When Sn₄GeC₃ [P4̄3m, cubic] is calculated with GGA-PBE, the energy of formation is 0.8 eV per atom. When a (0001)-oriented surface of iridium zinc silicide Ir₂ZnSi₂ [P3̄m1, trigonal] (11.0 Å thick) is calculated with rev-vdW-DF2, the calculated band gap is 0.0 eV.